We ran PBEsol on K2PdH6 [Fm-3m] (remark: doubtful) and found that its hole mass (harmonic mean over directions) is 2.548 m_e.
We ran HSE06 on SnSc2Te4 [R-3m] and found that its computed band gap is 0.80 eV.
We ran HSE06 on YCuGa5 [P4/mmm] and found that its volume is 18.1 Å³ per atom.
When AlIn3GeO8 [Cm] (on the lattice of AlGa3GeO8) is calculated with r2SCAN, the static permittivity is 11.6.
When B2 CoAl [Pm-3m] (+1% biaxial strain in the (111) plane) is calculated with PBEsol, the density of states within about 0.2 eV of the Fermi level is 0.504 states/eV per atom, the mean Fermi velocity is 3.022 10⁵ m/s, the energy relative to the unstrained cell is 3.108 meV/atom and the mean in-plane stress, positive in tension is 4.316 GPa.
When CdRuPdIn [F-43m] is calculated with PBEsol, the volume is 16.3 Å³ per atom.
When V5Au [Cmmm] is calculated with PET-MAD-S 1.6 (machine-learned potential) (remark: without LO-TO splitting), the top optical phonon is 289 cm⁻¹.
When Rh3Cu6InSn2 [C2/m] is calculated with PBEsol, the density of states within about 0.4 eV of the Fermi level is 0.366 states/eV per atom, the shear modulus (Hill average) is 69.79 GPa, the Young's modulus (Hill average) is 184.2 GPa, the highest zone-centre vibration of the computed cell is 238.0 cm⁻¹, the energy of mixing from RhCu2In and RhCu2Sn in the P4/mmm structure is -7.577 meV/atom and the Poisson's ratio (Hill average) is 0.320.
When In4AlAs2Bi3 [Imm2] is calculated with SOGGA, the energy of formation is 0.04 eV per atom.
When ScSb2S4Br [C2/m] is calculated with r2SCAN, the volume is 24.8 Å³ per atom.
We ran PBEsol on V4Fe5CoAl2 [I4/mmm] and found that its energy of formation is -0.34 eV per atom.
When Ca4BiTe2I [I4/mmm] is calculated with r2SCAN, the lowest optical phonon at the zone centre (negative if imaginary) is 51.75 cm⁻¹, the mean electronic relative permittivity is 6.603 and the long-wavelength refractive index (mean over directions) is 2.570.
We ran WC on Dy2CuAu [Fm-3m] (strained +3% in shear between [110] and [001]) and found that its net moment is 2.37 μB per atom.
When Tl2HSI [P4mm] is calculated with r2SCAN+SOC, the mean electron mass is 0.35 electron masses.
We ran PBEsol on NaGaO2 [R-3m] (+3% biaxial strain in the (0001) plane) and found that its energy relative to the unstrained cell is 18.49 meV/atom and its mean in-plane stress, positive in tension is 9.356 GPa.
When AgGaSe2 [P-4m2] is calculated with AFQMC, the cohesive energy is 3.258 eV/atom. Experimentally, AgGaSe2 (I-42d) has a cohesive energy of 3.651 eV per atom (mass spectrometry).
We ran SCAN+rVV10 on BaWF6 [P312] and found that its volume is 18.4 Å³ per atom.
When ordered PtCd0.5Zn0.5 [Pmmm] is calculated with HSE06, the lowest optical phonon at the zone centre (negative if imaginary) is 83.24 cm⁻¹.
When In4P2BiSb [P3m1] is calculated with HSE06 (remark: without LO-TO splitting), the top optical phonon is 312 cm⁻¹.
When NaSr2InBr6 [R3] is calculated with r2SCAN, the mean electronic relative permittivity is 3.082, the long-wavelength refractive index (mean over directions) is 1.756 and the birefringence (extraordinary less ordinary index) is -0.024.
We ran HSE06 on LaGa4 [I4/mmm] (remark: without LO-TO splitting) and found that its top optical phonon is 238 cm⁻¹.
We ran optB86b-vdW on KAuO2 [C2/m] and found that its energy of formation is -0.95 eV per atom.
When Ba3SrAg4Te6 [Cm] is calculated with r2SCAN, the energy of formation is -1.23 eV per atom.
When ZrNi4In [F-43m] is calculated with MS-B86bl, the energy of formation is -0.40 eV per atom.